Simulation summary

Calculations on Bi3IrS6 (space group P2_1/m) with r2SCAN+rVV10 yield an elastic constant C46 of -3.1 GPa.

With r²SCAN, we obtain for Lu2Zr2O7 (space group C2/m) (remark: elastically unstable) an elastic constant C46 of 21.7 GPa.

With r2SCAN+U, we obtain for KMnCl3 (space group Pnma) an elastic constant C44 of 16.6 GPa, an elastic constant C55 of 15.6 GPa and an elastic constant C66 of 18.9 GPa.

Calculations on RuRhPt6 (space group C2/m) with r²SCAN yield an elastic constant C46 of -3.7 GPa.

With r²SCAN, we obtain for PtF3 (space group R-3) an elastic constant C15 of -6.4 GPa.

With r²SCAN, we obtain for TaNb4Ni4P4 (space group I4/m) an elastic constant C11 of 371 GPa, an elastic constant C12 of 155 GPa, an elastic constant C13 of 160 GPa, an elastic constant C33 of 384 GPa, an elastic constant C44 of 137 GPa and an elastic constant C66 of 120 GPa.

With r²SCAN, we obtain for Sr7In3O2 (space group Cmmm) an elastic constant C44 of 33.6 GPa, an elastic constant C55 of 34.9 GPa and an elastic constant C66 of 34.1 GPa.

Calculations on Nb4Ga2CN (space group P-3m1) with r²SCAN yield an elastic constant C11 of 293 GPa, an elastic constant C12 of 119 GPa, an elastic constant C13 of 165 GPa, an elastic constant C33 of 306 GPa, an elastic constant C44 of 134 GPa and an elastic constant C14 of 10.1 GPa.

With r²SCAN, we obtain for V3Ru4Si (space group R-3m) an elastic constant C11 of 432 GPa, an elastic constant C12 of 187 GPa, an elastic constant C13 of 177 GPa, an elastic constant C33 of 449 GPa, an elastic constant C44 of 119 GPa and an elastic constant C14 of -10.0 GPa.

Calculations on La4GeSb2 (space group I-42d) with r2SCAN+rVV10 yield an elastic constant C11 of 102 GPa, an elastic constant C12 of 35.7 GPa, an elastic constant C13 of 20.9 GPa, an elastic constant C33 of 93.1 GPa, an elastic constant C44 of 23.0 GPa and an elastic constant C66 of 28.3 GPa.

Calculations on CaAgBi (space group P6_3/mmc) with r2SCAN+rVV10 yield an elastic constant C11 of 104 GPa, an elastic constant C12 of 58.1 GPa, an elastic constant C13 of 21.8 GPa, an elastic constant C33 of 50.3 GPa and an elastic constant C44 of 19.2 GPa.

With r²SCAN, we obtain for Sc3Ag3Sb4 (space group I-43d) an elastic constant C11 of 118 GPa, an elastic constant C12 of 56.6 GPa and an elastic constant C44 of 25.7 GPa.

With r²SCAN, we obtain for CaNi2Si (space group Pmmn) an elastic constant C11 of 215 GPa, an elastic constant C12 of 57.0 GPa, an elastic constant C13 of 37.2 GPa, an elastic constant C22 of 124 GPa, an elastic constant C23 of 51.6 GPa and an elastic constant C33 of 122 GPa.

With r²SCAN, we obtain for Bi4O5Br2 (space group P21) an elastic constant C44 of 21.2 GPa, an elastic constant C55 of 22.1 GPa, an elastic constant C66 of 17.9 GPa, an elastic constant C15 of 9.0 GPa, an elastic constant C25 of -0.6 GPa and an elastic constant C35 of 12.0 GPa.

Calculations on Yb5Pd2 (space group C2/c) with r²SCAN yield an elastic constant C44 of 25.4 GPa, an elastic constant C55 of 28.1 GPa, an elastic constant C66 of 16.1 GPa, an elastic constant C15 of 0.3 GPa, an elastic constant C25 of -1.9 GPa and an elastic constant C35 of 0.8 GPa.

Calculations on Zr5CoPb3 (space group P63/mcm) with r²SCAN yield an elastic constant C11 of 186 GPa, an elastic constant C12 of 81.8 GPa, an elastic constant C13 of 56.8 GPa, an elastic constant C33 of 190 GPa and an elastic constant C44 of 58.2 GPa.